Calculated properties

According to DFT (r2SCAN), K(PF$_6$)Kr in F$\bar{4}$3m has a mass per unit volume of 2.54 g/cc, a decomposition energy (negative if stable) of 56 meV per atom and a cohesive energy (E$_{coh}$) of 3.67 eV per atom.
According to DFT (r2SCAN), Au$_6$In$_3$Pb in P$\bar{3}$m1 has a mass per unit volume of 13.02 g/cc, a decomposition energy (negative if stable) of 28 meV per atom, a cohesive energy (E$_{coh}$) of 3.22 eV per atom and a D(E$_F$) of 0.33 per eV per atom.
At the DFT (r2SCAN) level, CsTaO3 in Pbcm shows a mass per unit volume of 5.75 g/cc, a decomposition energy (negative if stable) of 165 meV per atom and a cohesive energy (E$_{coh}$) of 6.12 eV per atom.
At the r2SCAN+rVV10 level, Fe$_5$S$_{12}$ in C2/m shows a mass per unit volume of 4.59 g/cc, a decomposition energy (negative if stable) of 73 meV per atom and a cohesive energy (E$_{coh}$) of 4.05 eV per atom.
At the DFT (r2SCAN) level, Hf$_2$Ti$_5$Al$_{13}$ in Pmm2 shows a mass per unit volume of 4.83 g/cc, a decomposition energy (negative if stable) of 22 meV per atom, a cohesive energy (E$_{coh}$) of 4.60 eV per atom and a D(E$_F$) of 0.38 per eV per atom.
According to DFT (r2SCAN), KNa$_2$CuO$_2$ in I4mm has a mass per unit volume of 2.98 g/cc and a cohesive energy (E$_{coh}$) of 3.33 eV per atom.
At the r2SCAN+rVV10 level, Na$_2$SnTeO$_6$ in R3 shows a mass per unit volume of 5.04 g/cc and a cohesive energy (E$_{coh}$) of 4.27 eV per atom.
At the DFT (r2SCAN) level, Nb$_5$B$_8$O$_2$ in P$\bar{3}$m1 shows a mass per unit volume of 6.46 g/cc, a cohesive energy (E$_{coh}$) of 6.93 eV per atom and a D(E$_F$) of 0.244 per eV per atom.
At the DFT (r2SCAN) level, USiAs in P2$_1$/m shows a mass per unit volume of 8.99 g/cc, a decomposition energy (negative if stable) of 212 meV per atom, a cohesive energy (E$_{coh}$) of 4.92 eV per atom and a D(E$_F$) of 0.79 per eV per atom.
At the DFT (r2SCAN) level, zircon-type ScPO4 in I41/amd shows a mass per unit volume of 3.69 g/cc, a decomposition energy (negative if stable) of -152 meV per atom and a cohesive energy (E$_{coh}$) of 6.29 eV per atom. In the lab, it shows a density of 3.7 g/cm³ (tetragonal).
At the DFT (PBE) level, Ni$_4$AuIn in F$\bar{4}$3m shows a mass per unit volume of 11.20 g/cc, a decomposition energy (negative if stable) of 71 meV per atom, a cohesive energy (E$_{coh}$) of 4.07 eV per atom and a D(E$_F$) of 1.09 per eV per atom.
At the DFT (r2SCAN) level, ScRh$_2$Ge in I4/mmm shows a mass per unit volume of 9.03 g/cc, a decomposition energy (negative if stable) of 19 meV per atom, a cohesive energy (E$_{coh}$) of 5.61 eV per atom and a D(E$_F$) of 0.25 per eV per atom.
According to DFT (PBE), La$_2$Ru in I4/mcm has a mass per unit volume of 7.52 g/cc, a cohesive energy (E$_{coh}$) of 5.24 eV per atom and a D(E$_F$) of 1.26 per eV per atom.
At the vdW-DF-cx level, SrHI in P4/nmm shows a mass per unit volume of 4.78 g/cc and a decomposition energy (negative if stable) of -49 meV per atom. Measurements on SrHI (P4/nmm) find a density of 4.43 g/cm³ (PbClF type, 298 K).
According to r2SCAN+rVV10, olivine-type LiInSiO$_4$ has a mass per unit volume of 4.65 g/cc, a decomposition energy (negative if stable) of -11 meV per atom and a cohesive energy (E$_{coh}$) of 5.47 eV per atom.
According to DFT (r2SCAN), matlockite-type NdOCl has a mass per unit volume of 5.82 g/cc and a decomposition energy (negative if stable) of -192 meV per atom.